| Compound | System | Theory | Remark | Total binding energy with respect to 2 isolated F atoms (positive = stable), with the charge state held at +1 [eV] | Total binding energy with respect to 2 isolated F atoms (positive = stable), with the charge state held at 0 [eV] | Total binding energy with respect to 2 isolated F atoms (positive = stable), with the charge state held at -1 [eV] | Eb relative to 2 isolated F atoms (Eb > 0 if bound), EF at the valence band maximum of In₀.₅Ga₀.₅As [eV] | Eb(2 F), free-atom reference, positive if bound, EF = E_VBM + Eg/2 of In₀.₅Ga₀.₅As [eV] | Binding energy relative to 2 atomic F (positive if bound), EF = E_VBM + Eg of In₀.₅Ga₀.₅As [eV] |
|---|---|---|---|---|---|---|---|---|---|
| complex of one arsenic vacancy and 2 fluorine atoms near the interface of Al₂O₃ on the cation-terminated In₀.₅Ga₀.₅As(001) surface | depth 2.0 Å in In₀.₅Ga₀.₅As from interface 1, upper cation-terminated In₀.₅Ga₀.₅As(001)/Al₂O₃ interface | HISS | one site in one model; includes a wider rearrangement of the stack; not checked against measurements | 9.35 | 8.81 | 8.89 | 9.35 | 9.35 | 9.33 |